Computed values

Task: estimate the r²SCAN+rVV10 result for RbKPbS2 [C2/m].
Answer: ΔEf -0.99 eV/atom